Simulation summary

[HSE06 (relaxed in HSE06)] H interstitial in 3:1:2 (In:Sn:Zn) amorphous In-Sn-Zn oxide, Fermi level at the conduction band minimum, against ½H2 (remark: a learned potential made the glass; not checked against measurements): standard deviation of the site-dependent formation energy for the charge state q = +1 = 0.17 eV, RMS deviation of the formation energy from its site average (q = -1, q = -1 limited to hydride configurations) = 0.23 eV
[DD-PBE0] an O vacancy holding one H in amorphous In-Ga-Sn oxide (In:Ga:Sn = 4:1:1), Fermi level at the conduction band minimum, against ½O2 and ½H2 (remark: a learned potential made the glass; not checked against measurements): standard deviation of the site-dependent formation energy for the charge state q = +1 = 0.37 eV